Calculated properties

Formula & System & Functional & Remark & Total ionisation cross section σ$_{ion}$ for 10 eV electrons [Å²] & Total ionisation cross section σ$_{ion}$ for 12 eV electrons [Å²] & Total ionisation cross section σ$_{ion}$ for 15 eV electrons [Å²] & Total ionisation cross section σ$_{ion}$ for 20 eV electrons [Å²] & Total ionisation cross section σ$_{ion}$ for 30 eV electrons [Å²] & Total ionisation cross section σ$_{ion}$ for 50 eV electrons [Å²] \\
\hline
gaseous BMe2(NiPr2) & name: (diisopropylamino)dimethylborane & binary-encounter-Bethe (BEB) theory on G0W0 levels//ωB97X-D3(BJ) & not checked against measurements & 0.146 & 0.676 & 3.33 & 9.92 & 19.5 & 27.1 \\